Simulation summary

compound & case & theory & remark & result \\
\hline
TaF5···SiF2 reactant complex on the gas-phase insertion pathway to Ta(SiF3)F4 & calculated as a singlet & PW6B95-D3(BJ)//ωB97X-D3(BJ) & not checked against measurements & enthalpy at 298 K relative to the separated reactants -62.2 kJ/mol \\
pristine (100) surface of TiN & reaction [C4H9S]* + Zr(NMe2)4 → NMe2* + [C4H9S]Zr(NMe2)3 (Zr(NMe2)4 = tetrakis(dimethylamido)zirconium) at a full inhibitor layer of butanethiol (bound by BuSH → C4H9S* + ½ H2; 5.6 per nm²), less one molecule per cell,, supercell area of 1.78 nm² & optB88-vdW//r2SCAN+rVV10 & not checked against measurements; a higher saddle may lie on the way; from a constrained structure, not a true saddle; the reference layer relaxed to a lower form & transition-state energy (relative to the separated reactants) 2.55 eV \\
Si3H8 dissociation into SiH3SiH2 and SiH3 on the Si-terminated (011) surface of MnP-type RhSi (lattice axes b < a < c) & - & harmonic transition-state theory on r2SCAN+rVV10//rev-vdW-DF2 & the same calculation in rev-vdW-DF2 missed its lab check on barriers; an adsorbate has partly split; it probably has a faster way to split; only an estimate, as no saddle converged & log10 of the backward rate constant in s⁻¹ (300 °C, per site at unit coverages) -9.6 \\
clean (111) surface of rhodium & Si atom (bonded to 4 O) of intact adsorbed Si(OEt)4, adsorbate coverage of 1.01 per nm² & r2SCAN on r2SCAN+rVV10 geometries & the hole is probably overscreened in this small cell & Bader charge of Si (with the core hole, counting its charge) 3.35 e; adsorbate's gain of Bader electrons with the core hole (which overstates the charge transfer) 0.47 \\